Task: estimate the DFT (r2SCAN) result for hexagonal close-packed magnesium.
Answer: N(E) within ~0.2 eV of EF 0.334 states/eV per atom

Q: What does HSE06@PBE give for InAl₂PAs₂ (Imm2, No. 44)?
A: The calculated smallest valence-to-conduction band gap at the same k-point is 2.038 eV.